Compound  Case  Functional  Remark  ¹⁷O C_Q [MHz]
amorphous InGaZnO4 of low density (4.75 g/cm³)  O atom (bonded to 1 In and 2 Ga at 1.83 to 2.11 Å), defect-free, quenched sample 7  r2SCAN with semicore states  such values missed their lab check; a learned potential made the glass  5.81